Ti3VRh2Pt2 (Fmmm) / PBEsol (remark: not the ground state; doubtful) / polycrystalline P-wave velocity: 5.482 km/s / transverse elastic wave velocity in the polycrystal: 2.782 km/s / Debye temperature from elastic constants: 381.7 K